{"compound": "CdMgTe (11.4% Cd)", "space_group": "F-43m, No. 216", "system": "randomly mixed alloy", "method": "r2SCAN+rVV10", "average Cd–Te nearest-neighbor distance [angstrom]": 2.83, "average Mg–Te nearest-neighbor distance [angstrom]": 2.79}
{"compound": "ZnTi0.25Ge0.75O3", "space_group": "R-3, No. 148", "system": "randomly mixed alloy", "method": "r2SCAN meta-GGA", "average Ti–O nearest-neighbor distance [angstrom]": 1.97, "average Ge–O nearest-neighbor distance [angstrom]": 1.91}
{"compound": "Cu2CdSn0.083Ge0.917Se4", "space_group": "I-42m, No. 121", "system": "randomly mixed alloy", "method": "r2SCAN meta-GGA", "average Sn–Se nearest-neighbor distance [angstrom]": 2.56, "average Ge–Se nearest-neighbor distance [angstrom]": 2.41}
{"compound": "Bi2Fe0.5Al3.5O9", "space_group": "Pbam", "system": "random alloy", "method": "r2SCAN+U", "average Fe–O nearest-neighbor distance [angstrom]": 1.96, "average Al–O nearest-neighbor distance [angstrom]": 1.86}
{"compound": "Ni3Pt0.75Al0.25", "space_group": "Pm-3m", "system": "random alloy", "method": "r2SCAN meta-GGA", "average Ni–Pt nearest-neighbor distance [angstrom]": 2.56, "average Ni–Al nearest-neighbor distance [angstrom]": 2.52}
{"compound": "Ba0.5Ca0.5MoO4", "space_group": "I41/a, No. 88", "system": "randomly mixed alloy", "method": "r2SCAN meta-GGA", "average Ba–O nearest-neighbor distance [angstrom]": 2.72, "average Ca–O nearest-neighbor distance [angstrom]": 2.53}
{"compound": "Mo0.65Zr0.35S2", "space_group": "R3m, No. 160", "system": "randomly mixed alloy", "method": "r2SCAN+rVV10", "average Mo–S nearest-neighbor distance [angstrom]": 2.42, "average Zr–S nearest-neighbor distance [angstrom]": 2.55}
{"compound": "Cu2ZnSn0.375Ge0.625S4", "space_group": "I-4, No. 82", "system": "randomly mixed alloy", "method": "r2SCAN meta-GGA", "average Sn–S nearest-neighbor distance [angstrom]": 2.43, "average Ge–S nearest-neighbor distance [angstrom]": 2.26}
{"compound": "CdSn0.233Si0.767P2", "space_group": "I-42d, No. 122", "system": "randomly mixed alloy", "method": "r2SCAN+rVV10", "average Sn–P nearest-neighbor distance [angstrom]": 2.49, "average Si–P nearest-neighbor distance [angstrom]": 2.26}
{"compound": "BaCaCuO3", "space_group": "Immm, No. 71", "system": "randomly mixed alloy", "method": "r2SCAN meta-GGA", "average Ba–O nearest-neighbor distance [angstrom]": 2.71, "average Ca–O nearest-neighbor distance [angstrom]": 2.53}
{"compound": "In0.622Al0.378As", "space_group": "F-43m", "system": "random alloy", "method": "r2SCAN+rVV10", "average In–As nearest-neighbor distance [angstrom]": 2.62, "average Al–As nearest-neighbor distance [angstrom]": 2.47}
{"compound": "Pb0.867Cr0.133Te", "space_group": "Fm-3m, No. 225", "system": "randomly mixed alloy", "method": "r2SCAN+rVV10", "average Pb–Te nearest-neighbor distance [angstrom]": 3.24, "average Cr–Te nearest-neighbor distance [angstrom]": 3.00}
{"compound": "Cu2Mg0.75Mn0.25SiSe4", "space_group": "Pmn21", "system": "random alloy", "method": "r2SCAN meta-GGA", "average Mg–Se nearest-neighbor distance [angstrom]": 2.59, "average Mn–Se nearest-neighbor distance [angstrom]": 2.55}
{"compound": "V0.5Cr0.5B2", "space_group": "P6/mmm, No. 191", "system": "randomly mixed alloy", "method": "r2SCAN meta-GGA", "average V–B nearest-neighbor distance [angstrom]": 2.30, "average Cr–B nearest-neighbor distance [angstrom]": 2.30}
{"compound": "CuGa(Te0.75S0.25)2", "space_group": "I-42d, No. 122", "system": "randomly mixed alloy", "method": "r2SCAN+rVV10", "average Cu–Te nearest-neighbor distance [angstrom]": 2.56, "average Cu–S nearest-neighbor distance [angstrom]": 2.31, "average Ga–Te nearest-neighbor distance [angstrom]": 2.62, "average Ga–S nearest-neighbor distance [angstrom]": 2.36}
{"compound": "ZnO0.933Te0.067", "space_group": "F-43m", "system": "random alloy", "method": "r2SCAN meta-GGA", "average Zn–O nearest-neighbor distance [angstrom]": 1.99, "average Zn–Te nearest-neighbor distance [angstrom]": 2.49}